Computed values

Compound & Symmetry & System & Functional & Remark & Result \\
\hline
HZO & Pc & O-site C complexed with a H interstitial, polar orthorhombic phase, Hf and Zr in alternate (001) planes, charge +3, at a 3-fold site of O, C1 symmetry, local vibrational mode: the highest of 5, mainly a stretch of C-H & PBEsol at r²SCAN's lattice & the structure may be metastable in r2SCAN & harmonic frequency 2870 cm-1 \\
bare Si(001) slab with the (2×1) reconstruction & - & band of the antisymmetric stretch of H bonded to Ge and Si (one mode per cell) at the reacting site after the step Ge2H6(g) → Ge2H5* + H* (at neighbouring atoms of two dimers in one row (bare Si and bare Si)), supercell cross-section 2.4 nm² & r²SCAN+rVV10 & the product may have lower forms & harmonic vibrational frequency 1583 cm-1; vibrational wavenumber in the harmonic approximation with hydrogen exchanged for deuterium 1122 cm-1 \\
gaseous WO2F & - & name: fluorodioxotungsten & ωB97X-D3(BJ) & - & harm. freq. (mode 1/6, ascending) 114 cm-1; harm. freq. (mode 2/6, ascending) 210 cm-1; harm. freq. (mode 3/6, ascending) 337 cm-1; harm. freq. (mode 4/6, ascending) 689 cm-1; harm. freq. (mode 5/6, ascending) 1024 cm-1; harm. freq. (mode 6/6, ascending) 1081 cm-1 \\
gaseous AsOCl & - & name: chlorooxoarsenic & ωB97X-D3(BJ) & - & harm. freq. (mode 1/3, ascending) 258 cm-1; harm. freq. (mode 2/3, ascending) 411 cm-1; harm. freq. (mode 3/3, ascending) 1075 cm-1 \\